Within r2SCAN+SOC, orthorhombic lanthanum tantalate in Pbca, #61 (+2.4% biaxial strain in the (001) plane, other dimensions held) is found to have an electron band mass of 0.89 m0.
trigonal Cd$_{2}$HgMg$_{3}$Se$_{6}$ in P3m1, #156 (at 8 GPa) was studied in HSE06 hybrid DFT, where its electron band mass equals 0.16 m0.
triclinic C$_{12}$H$_{14}$Cl$_{4}$N$_{4}$O$_{2}$Pt in P$\bar{1}$, #2 was studied in r2SCAN+D3(BJ), where its electron band mass equals 2.79 m0.
CsBr in Pm-3m (on the lattice of TlBr) was studied in DFT-LDA, where its electron band mass equals 0.43 m0.
monoclinic C$_{6}$H$_{4}$S$_{4}$ in P2$_{1}$/c, #14 (at 3 GPa) was studied in PBEsol+D3(BJ) (remark: doubtful), where its electron band mass equals 1.09 m0.
Within r2SCAN meta-GGA, monoclinic Al$_{2}$Ga$_{2}$NP$_{3}$ in Cm, #8 (+1% biaxial strain in the (100) plane) is found to have an electron band mass of 0.34 m0.
orthorhombic N$_{2}$OSSb$_{2}$Th$_{4}$ in C222, #21 was studied in r2SCAN meta-GGA, where its electron band mass equals 0.40 m0.
Within rVV10, C8H26Al2N4 in P-1 (at 4.5 GPa) is found to have an electron band mass of 1.42 m0.